First-principles data

Formula & Symmetry & Functional & Harmonic volumetric lattice heat capacity C_V/V at 298 K (PBEsol) [MJ/(m³·K)] \\
\hline
CuCoMn2O6 & P1 & derived from our DFT code (r2SCAN+U) and from harmonic phonons (PBEsol) & 3.27 \\
LiNi3O4 & I4/mmm & derived from our DFT code (r2SCAN) and from harmonic phonons (PBEsol) & 3.95 \\
T′-phase Sm2CuO4 & - & derived from VASP (r2SCAN) and from harmonic phonons (PBEsol) & 2.63 \\
rock-salt HoN & - & derived from VASP (r2SCAN) and from harmonic phonons (PBEsol) & 2.44 \\
GdGeSbO6 & P312 & derived from our DFT code (r2SCAN) and from harmonic phonons (PBEsol) & 2.49 \\
TmCuNiMnO6 & R3 & derived from VASP (r2SCAN) and from harmonic phonons (PBEsol) & 3.06 \\
BaHoNi2O6 & R3 & derived from VASP (r2SCAN) and from harmonic phonons (PBEsol) & 3.05 \\
ZrNi2P2 & I4/mmm & derived from our DFT code (r2SCAN) and from harmonic phonons (PBEsol) & 2.83 \\
B1 NaF & - & derived from our DFT code (r2SCAN) and from harmonic phonons (PBEsol) & 3.10 \\
NaCaGdF6 & P3 & derived from our DFT code (r2SCAN) and from harmonic phonons (PBEsol) & 2.95 \\
LuOF & R-3m & derived from VASP (r2SCAN) and from harmonic phonons (PBEsol) & 2.76 \\
LiMn2FeO6 & R3 & derived from our DFT code (r2SCAN+U) and from harmonic phonons (PBEsol) & 3.23 \\